| Formula | Symmetry | Case | Theory | Remark | Result |
|---|---|---|---|---|---|
| geversite (PtSb₂) | - | neutral Sb monovacancy (VSb), supercell of 24 atoms | r2SCAN | - | mean radial shift ⟨Δr⟩ of the defect's first neighbours (negative if inward) -0.022 angstrom; maximum change in position of a host atom 0.289 angstrom |
| WGeSi | Cmmm | (100) surface, 4.7 Å film | r2SCAN | - | density of states N(E) averaged over approximately E_F ± 0.2 eV 0.631 states/eV per atom |
| palladium fluoride PdF₄ | I4₁md, tetragonal | - | PBEsol | - | unit cell dimension a 6.578 angstrom; c lattice constant 5.925 angstrom |
| magnesium zinc oxide Mg₃Zn₄O₇ | R3m, rhombohedral | neutral Mg monovacancy (VMg) (site 2 of 3), 42-atom supercell, referenced to the pure elements | r2SCAN+D4 | doubtful: it includes the strain energy of another functional's geometry | defect formation enthalpy ΔH_f 9.10 eV |